Simulation summary

α-quartz germanium dioxide(0001), 5.7 Å slab by PBE+D3 (remark: doubtful: it includes the strain energy of another functional's geometry) -> surface energy 1.77 J/m2
Hf2Zr2C3N [R-3m], (11-20) surface, 4.9 Å film by PET-OMat-S (machine-learned potential) -> surface energy 3.25 J/m2
sodium iridium oxide (Na₄IrO₄) [I4/m, tetragonal], (001) face, 9.5 Å slab by SevenNet-0 (machine-learned potential) -> surface energy 0.37 J/m2
Ti₂GeSi₃(010) [P2/c, monoclinic], 8.3 Å slab by DFT-r2SCAN (remark: doubtful: it includes the strain energy of another functional's geometry) -> surface energy 1.47 J/m2
sodium tin nitride (NaSnN) [P6₃mc, hexagonal], (112̄0) face, 5.0 Å slab by r²SCAN+D3(BJ) (remark: doubtful: it includes the strain energy of another functional's geometry) -> surface energy 1.12 J/m2
zincblende gallium arsenide(110), 8.0 Å slab by LAK (remark: doubtful: it includes the strain energy of another functional's geometry) -> surface energy 0.69 J/m2 [measured: surface energy 0.87 J/m² ((110) face, fracture energy, fracture experiments)]
CoCuSi2 [Pmc21], (010) surface, 16.9 Å film by DFT-PBEsol -> surface energy 1.85 J/m2
AlN [F-43m], (110) surface, 18.6 Å film by DFT (LDA) (remark: doubtful: it includes the strain energy of another functional's geometry) -> surface energy 2.56 J/m2
CuAl3 [Pm-3m], (111) surface, 9.0 Å film by DFT-PBE (remark: doubtful: it includes the strain energy of another functional's geometry) -> surface energy 0.72 J/m2
bcc molybdenum(001), 4.7 Å slab by PW91 (remark: doubtful: it includes the strain energy of another functional's geometry) -> surface energy 3.41 J/m2 [measured: Mo (bcc, Im-3m): mean surface energy 2.2 J/m²]
SnPbSSe(112̄0) [R3m, rhombohedral], 6.3 Å slab by rev-vdW-DF2 (remark: doubtful: it includes the strain energy of another functional's geometry) -> surface energy 0.57 J/m2
intermetallic NbRuCoAl(110) [P4mm, tetragonal], 6.5 Å slab by PET-OMat-S (machine-learned potential) -> surface energy 1.97 J/m2
indium gallium aluminum nitride (InGaAl₂N₄) [Cm, monoclinic], (010) face, 6.5 Å slab by DFT (LDA) (remark: doubtful: it includes the strain energy of another functional's geometry) -> surface energy 2.03 J/m2
gold(III) oxide(010) [Fdd2, orthorhombic], 12.8 Å slab by DFT-PBEsol -> surface energy 1.32 J/m2
zirconium titanium sulfide (ZrTiS₄) [P2₁/m, monoclinic], (010) face, 3.7 Å slab by PET-OMAD-S (machine-learned potential) -> surface energy 0.40 J/m2
Ni₂GeSi(010) [P2₁/m, monoclinic], 6.8 Å slab by DFT-PBE -> surface energy 1.58 J/m2
Ni2Si [Pnma], (001) surface, 10.5 Å film by PET-OMat-S (machine-learned potential) -> surface energy 2.12 J/m2
ZrSi2-type hafnium disilicide(001), 3.6 Å slab by DFT-PBEsol -> surface energy 1.83 J/m2
L12 Pt₃Ag(111), 9.1 Å slab by WC (remark: doubtful: it includes the strain energy of another functional's geometry) -> surface energy 1.48 J/m2
zirconium niobium nitride (Zr₂NbN₃) [P3̄m1, trigonal], (101̄0) face, 5.6 Å slab by PET-OMat-S (machine-learned potential) -> surface energy 2.18 J/m2
Cd₃STe₂(100) [I4̄m2, tetragonal], 4.5 Å slab by DFT-PBE -> surface energy 0.18 J/m2
magnesium cadmium zinc sulfide (MgCdZn₂S₄) [Cm, monoclinic], (010) face, 3.9 Å slab by DFT-r2SCAN -> surface energy 0.42 J/m2
yttrium bismuth oxide (Y₂BiO₂) [I4/mmm, tetragonal], (100) face, 7.8 Å slab by DFT-PBE -> surface energy 0.89 J/m2
bcc iron(001) [Im3̄m, cubic], 17.0 Å slab by DFT-PBEsol -> surface energy 3.11 J/m2 [measured: Fe (α (bcc), Im-3m): mean surface energy 2.2 J/m²]
monoclinic hafnium oxide(001), 10.5 Å slab by DFT-PBE -> surface energy 1.37 J/m2
intermetallic AuAg(101̄0) [R3̄m, rhombohedral], 6.8 Å slab by EAM (force field) -> surface energy 1.08 J/m2
tantalum arsenide (Ta₅As₄) [I4/m, tetragonal], (110) face, 13.8 Å slab by DFT-PBEsol -> surface energy 1.15 J/m2
CaF2-type cobalt disilicide(111), 12.3 Å slab by RPBE (remark: doubtful: it includes the strain energy of another functional's geometry) -> surface energy 1.34 J/m2
orthorhombic ditungsten carbide(010), 6.0 Å slab by DFT-PBEsol -> surface energy 3.56 J/m2
Cs2MgCdBr6 [P-3m1], (10-10) surface, 19.7 Å film by DFT-PBEsol -> surface energy 0.09 J/m2
B20 manganese monosilicide(001), 6.7 Å slab by DFT-PBEsol -> surface energy 2.47 J/m2
B2 RhSc(110) [Pm3̄m, cubic], 6.8 Å slab by DFT (LDA) (remark: doubtful: it includes the strain energy of another functional's geometry) -> surface energy 1.96 J/m2